Calculations on a pair made of substitutional carbon and substitutional antimony in silicon (Si) (charge 0, spin 1/2, about C3v symmetry, nucleus: Si with 4 Si at 2.34 to 2.36 Å, 6.38 Å from the atom with the most spin, mean of 3 alike) with r2SCAN on HSE06 geometries (remark: the isotropic part lacks core polarization) yield an isotropic ²⁹Si hyperfine coupling a of -9.71 MHz and an axial ²⁹Si hyperfine coupling b (A∥ = a + 2b) of -1.04 MHz.
With PBEsol on HSE06 geometries, we obtain for Cl on C's site next to a vacancy of Si in 4H-SiC (P63mc) (4H polytype, charge +1, spin 1, on the hexagonal site of Si and the quasi-cubic site of C, about Cs symmetry, nucleus: Si with 4 C at 1.82 to 1.91 Å, 4.52 Å from the atom with the most spin) (remark: the isotropic part lacks core polarization) an isotropic ²⁹Si hyperfine coupling a of 7.85 MHz and an axial ²⁹Si hyperfine coupling b (A∥ = a + 2b) of -0.76 MHz.
With PBEsol on HSE06 geometries, we obtain for a pair made of carbon replacing nitrogen and carbon replacing silicon in beta-silicon nitride (P6₃/m) (charge 0, spin 1/2, on the N site with 3 Si at a mean 1.73 Å, about Cs symmetry, nucleus: Si with 4 N at 1.72 to 1.77 Å, 4.03 Å from the atom with the most spin, mean of 2 alike) (remark: the isotropic part lacks core polarization) an isotropic ²⁹Si hyperfine coupling a of -4.59 MHz and an axial ²⁹Si hyperfine coupling b (A∥ = a + 2b) of -0.65 MHz.
Calculations on niobium replacing silicon in quartz (silica) (P3₂21) (charge -1, spin 1, about C2 symmetry, nucleus: Si with 4 O at 1.58 to 1.63 Å, 3.17 Å from the atom with the most spin, mean of 2 alike) with DFT-HSE06 (remark: the isotropic part lacks core polarization) yield an isotropic ²⁹Si hyperfine coupling a of -10.7 MHz and an axial ²⁹Si hyperfine coupling b (A∥ = a + 2b) of -0.87 MHz.